Computed values

We ran GGA-PBEsol on SmFe2C2 in I4/mmm and found that its enthalpy of formation is -0.31 eV per atom.
When CrPt4AuP in P4/mmm is calculated with GGA-PBEsol, the enthalpy of formation is -0.25 eV per atom.
When Sc2Zr2Se3S3 in Pm is calculated with r²SCAN+SOC, the enthalpy of formation is -1.85 eV per atom.
We ran PET-OMat-S+D3(BJ) (machine-learned potential) on CSe2 in Pa-3 and found that its enthalpy of formation is 0.74 eV per atom.
We ran r2SCAN meta-GGA on Hf9Ni11 in I4/m and found that its enthalpy of formation is -0.42 eV per atom.
We ran RPA@r²SCAN on Ga3AlN2As2 in Pm and found that its enthalpy of formation is -0.39 eV per atom.
We ran r²SCAN+D3(BJ) on InBiSb2S3Te3 in Cm (Cm order with 67% unlike pairs) and found that its enthalpy of formation is -0.31 eV per atom.
We ran SevenNet-0 (machine-learned potential) on Rb2Li2SeTe in P4mm and found that its enthalpy of formation is -1.13 eV per atom.
We ran DFT-LDA on Ba3Sb2P in P-62m (remark: doubtful: it includes the strain energy of another functional's geometry) and found that its enthalpy of formation is -1.00 eV per atom.
We ran GGA-PBEsol on LaGeTeO6 in P312 and found that its enthalpy of formation is -2.00 eV per atom.
We ran r2SCAN meta-GGA on CdSc4Ir2 in R-3m and found that its enthalpy of formation is -0.77 eV per atom.
When Pb4TiRuO8 in Cmmm is calculated with r2SCAN meta-GGA, the enthalpy of formation is -1.63 eV per atom.